trigonal Li₂HfAs₂ (No. 164) | r2SCAN meta-GGA | atomic volume 18 Å³/atom
cubic CrTi₃N₄ (No. 221) | DFT (PBE) | atomic volume 9 Å³/atom
monoclinic TaW₃SiP (No. 5) | HSE06 hybrid DFT | calculated band-gap energy 0.0 eV
hexagonal K₃Lu(O₂)₃ (No. 189) | HSE06 hybrid DFT | formation energy per atom -1.4 eV atom⁻¹
triclinic Ba₂Co₃O₈ (No. 2) | r2SCAN+U | atomic volume 14 Å³/atom
orthorhombic YAsSe (No. 62) | r2SCAN meta-GGA | net spin moment 0.0 μB/atom
monoclinic MnICl (No. 12) | r2SCAN+U | calculated density 3.98 g/cm3 | energy relative to the most stable decomposition products 12 meV atom⁻¹
tetragonal CdVF₄ (No. 109) | r2SCAN meta-GGA | formation energy per atom -2.7 eV atom⁻¹
trigonal Ba₂CaAl₃Ge₃ (No. 162) | r2SCAN meta-GGA | formation energy per atom -0.5 eV atom⁻¹
cubic Li₂AuSn (No. 216) | r2SCAN meta-GGA | calculated density 8.05 g/cm3 | energy relative to the most stable decomposition products -64 meV atom⁻¹ | cohesive energy (E_coh) 3.01 eV atom⁻¹ | D(EF) 0.24 per eV per atom
tetragonal Fe₃NiAs₂ (No. 122) | r2SCAN meta-GGA | largest local moment 3.03 Bohr magnetons | μ_0M_s 1.11 T | magnitude of the spin polarisation of the Fermi-level density of states 85 % | lowest energy among non-FM spin configurations, referenced to FM 60 meV per magnetic atom
LuSc3Mn4Si4 (Pm) | r2SCAN meta-GGA | atomic volume 17 Å³/atom